DFT results

[r2SCAN] DyNiP (space group P63/mmc): minimum nickel–phosphorus bond distance d_min = 2.24 angstrom, minimum dysprosium–nickel bond distance d_min = 2.92 angstrom, minimum dysprosium–phosphorus bond distance d_min = 2.93 angstrom